- Ta(CH3O)2* → Ta(CH3O)* + CH3O* on TaN(10-11) (ε phase, N-term.): rev-vdW-DF2 TS Ta···O distance (bond cleavage) 3.16 Å, magnitude of the imaginary frequency at the transition state in the rigid-slab approximation 125 cm^-1, net Bader charge of the adsorbate at the transition state 0.28 e, E_ZPE(TS) − E_ZPE(IS) -0.04 eV